Computed values

A neutral N vacancy in Zr6C3N2 (space group C2/m) (33-atom cell, from the pure elements) was studied in vdW-DF-cx (remark: doubtful: it includes the strain energy of another functional's geometry), where its formation enthalpy equals 4.08 eV. A neutral vacant W site in intermetallic Ti3W (space group #63) (supercell size: 32 atoms, chemical potential limit: W-rich) was studied in PET-OMAD-S (machine-learned potential), where its formation enthalpy equals 1.29 eV. Within DFT-PBEsol, a neutral vacant O site (site 3 of 3) in EuMoO4Cl (space group #12) (28-site supercell, all Δμ = 0 relative to the elemental phases) is found to have a formation enthalpy of 1.59 eV. Within MACE-MPA-0 (machine-learned potential), a neutral vacant Al site in CaAlB3O7 (space group #67) (48-site supercell, all Δμ = 0 relative to the elemental phases) is found to have a formation enthalpy of 11.48 eV. A neutral vacant As site (next to 3 W) in WMoAs2Br2 (space group #156) (24-site supercell, all Δμ = 0 relative to the elemental phases) was studied in rev-vdW-DF2, where its formation enthalpy equals 2.79 eV. Within MACE-MPA-0 (machine-learned potential), a neutral vacant O site (site 1 of 3) in CaRuBi2O8 (calcium ruthenium bismuth oxide) (space group #10) (24-site supercell, all Δμ = 0 relative to the elemental phases) (remark: doubtful) is found to have a formation enthalpy of 0.85 eV. A neutral Cl interstitial in Fr2AgSbCl6 (space group Fm-3m) (30-atom cell, from the pure elements) was studied in DFT (r2SCAN), where its formation enthalpy equals 1.53 eV. Within BEEF-vdW, a neutral Hg-on-S antisite (next to 1 Cd and 3 Hg) in CdHg2S3 (cadmium mercury sulfide) (space group #8) (30-site supercell, all Δμ = 0 relative to the elemental phases) (remark: doubtful: it includes the strain energy of another functional's geometry) is found to have a formation enthalpy of 2.97 eV. Within DFT (r2SCAN), a neutral vacant Nb site in TaNb3C4 (tantalum niobium carbide) (space group #221) (32-site supercell, all Δμ = 0 relative to the elemental phases) (remark: doubtful) is found to have a formation enthalpy of 4.53 eV. A neutral B-on-Ga antisite (site 1 of 4) in Ga4BAs3Sb2 (space group R3m) (40-atom cell, from the pure elements) was studied in hybrid DFT (HSE06) (remark: doubtful: it includes the strain energy of another functional's geometry), where its formation enthalpy equals 2.03 eV. A neutral vacant Ti site (site 1 of 2) in Ti3C2O (space group #12) (36-site supercell, all Δμ = 0 relative to the elemental phases) was studied in DFT (r2SCAN), where its formation enthalpy equals 4.63 eV. Within hybrid DFT (HSE06), a neutral Mo-on-S antisite (site 2 of 3) in Mo3VS6Se2 (space group #187) (36-site supercell, all Δμ = 0 relative to the elemental phases) (remark: doubtful: it includes the strain energy of another functional's geometry) is found to have a formation enthalpy of 4.90 eV. A neutral Al-on-Co antisite in Ti2Mn2Co2GaAl (space group #115) (32-site supercell, all Δμ = 0 relative to the elemental phases) was studied in SevenNet-l3i5 (machine-learned potential), where its formation enthalpy equals 0.61 eV. A neutral vacant Hg site in HgAl2Po4 (space group #82) (35-site supercell, all Δμ = 0 relative to the elemental phases) was studied in DFT-PBEsol (remark: doubtful), where its formation enthalpy equals 1.12 eV. A neutral Si-on-Sn antisite (4-fold site) in Sn3Ge2SiN8 (space group #8) (28-site supercell, all Δμ = 0 relative to the elemental phases) was studied in DFT (LDA) (remark: doubtful: it includes the strain energy of another functional's geometry), where its formation enthalpy equals -1.68 eV. A neutral Mg-on-Zn antisite in Mg2ZnN2 (magnesium zinc nitride) (space group #12) (40-site supercell, all Δμ = 0 relative to the elemental phases) was studied in optB86b-vdW (remark: doubtful: it includes the strain energy of another functional's geometry), where its formation enthalpy equals -0.97 eV. Within DFT (r2SCAN), a neutral vacant Ga site in Ti3GaC (titanium gallium carbide) (space group #65) (30-site supercell, all Δμ = 0 relative to the elemental phases) is found to have a formation enthalpy of 3.64 eV. A neutral vacant O site in MnS2O6F2 (space group #147) (33-site supercell, all Δμ = 0 relative to the elemental phases) was studied in optPBE-vdW (remark: doubtful: it includes the strain energy of another functional's geometry), where its formation enthalpy equals 2.29 eV. Within MS-B86bl, a neutral Zr-on-Hf antisite in Hf3Zr3NiSb2 (hafnium zirconium nickel antimonide) (space group #157) (27-site supercell, all Δμ = 0 relative to the elemental phases) (remark: doubtful: it includes the strain energy of another functional's geometry) is found to have a formation enthalpy of -0.03 eV. A neutral Ag-on-Ca antisite in CaAgF3 (calcium silver fluoride) (space group #161) (30-site supercell, all Δμ = 0 relative to the elemental phases) was studied in hybrid DFT (HSE06) (remark: doubtful: it includes the strain energy of another functional's geometry), where its formation enthalpy equals 8.71 eV. Within DFT (r2SCAN), a neutral vacant Mg site in intermetallic MgNiIn5 (space group #123) (28-site supercell, all Δμ = 0 relative to the elemental phases) is found to have a formation enthalpy of -0.03 eV. Within MACE-MPA-0 (machine-learned potential), a neutral vacant Ag site in intermetallic Au5Ag4Zn4 (space group #2) (26-site supercell, all Δμ = 0 relative to the elemental phases) is found to have a formation enthalpy of 0.52 eV. A neutral La-on-Au antisite in BaLaAuTe3 (barium lanthanum gold telluride) (space group #63) (36-site supercell, all Δμ = 0 relative to the elemental phases) was studied in hybrid DFT (HSE06) (remark: doubtful: it includes the strain energy of another functional's geometry), where its formation enthalpy equals 0.28 eV. A neutral Cr-on-W antisite in WCr2 (space group Fd-3m) (24-atom cell, Cr-rich) was studied in MACE-MPA-0 (machine-learned potential), where its formation enthalpy equals 0.76 eV.